We ran PBEsol on Cr3CoBe3B2 (space group P-62m) and found that its magnetic moment is 0.20 Bohr magnetons per atom.
When orthorhombic SbAsS<sub>3</sub> (space group Pnma) is calculated with r2SCAN+rVV10, the density ρ is 4.17 g/cm3 and the cohesive energy per atom is 3.23 eV per atom. As measured, SbAsS3 (getchellite, P21/c) has a density of 3.92 g/cm³ (measured specific gravity).
We ran r²SCAN on Re2Mn3Si (space group P63/mmc) and found that its K<sub>0</sub> is 239 GPa.
We ran r2SCAN+U on Pb2MoO4 (space group P21/c) and found that its atomic volume is 15.7 Å3/atom.
When tetragonal Nb<sub>2</sub>Ge (space group I4/mmm) is calculated with PBEsol, the K<sub>0</sub> is 185 GPa.
We ran r²SCAN on monoclinic Ga<sub>4</sub>Hf<sub>3</sub>Sn<sub>2</sub>O<sub>16</sub> (space group C2/m) and found that its shear modulus μ is 80 GPa and its elastic modulus (E) is 209 GPa.
We ran HSE06 on tetragonal LuPaO<sub>4</sub> (space group P4/mmm) and found that its E<sub>form</sub> is -3.84 eV per atom.
When L21 ScPt<sub>2</sub>In is calculated with r²SCAN, the density ρ is 13.02 g/cm3, the cohesive energy per atom is 5.44 eV per atom and the density of states at the Fermi energy is 0.428 per eV per atom.
We ran PBEsol on Ta2Mo4C3N3 (space group Imm2) and found that its electrical resistivity due to phonon scattering at 300 K along the least resistive direction, with spin-orbit interaction is 7.00 uOhm cm, its ρ<sub>max</sub>/ρ<sub>min</sub> over crystal directions (SOC included) is 4.17, its Ziman resistivity ρ<sub>e</sub>-ph at T = 77 K with spin-orbit coupling (SOC) is 0.59 uOhm cm, its phonon-limited (1/ρ)(dρ/dT) at T = 300 K (with SOC) is 0.475 % per K, its Drude scattering time τ at 300 K (with SOC) is 55.7 fs and its PBEsol+SOC intraband plasma frequency is 2.88 eV.
When rhombohedral Si<sub>3</sub>B<sub>2</sub>C<sub>6</sub> (space group R-3c) is calculated with HSE06, the theoretical smallest direct band-gap energy E<sub>g</sub>,dir is 2.61 eV, the density ρ is 2.70 g/cm3 and the energy relative to competing phases is 493 meV/atom.
We ran Boltzmann equation in r2SCAN on orthorhombic zinc metagermanate (space group Pca2<sub>1</sub>) (temperature: 300) and found that its avg. lattice thermal conductivity (LTC) at 300 K with the r2SCAN meta-GGA is 5.35 W/(m K), its smallest principal value of the lattice thermal conductivity tensor at 300 K from the Boltzmann transport equation with r²SCAN is 5.30 W/(m K), its ratio of largest to smallest principal lattice thermal conductivity at 300 K from the phonon Boltzmann equation at the r²SCAN level is 1.03, its r2SCAN average phonon linewidth-to-frequency ratio at 300 K is 2.6 % and its relative coherence contribution to the lattice thermal conductivity at 300 K (BTE, r2SCAN) is 19.03 %.
We ran r²SCAN on BaGe2Sb2 (space group P42mc) and found that its density ρ is 5.51 g/cm3, its cohesive energy per atom is 3.43 eV per atom and its density of states at the Fermi energy is 0.093 per eV per atom.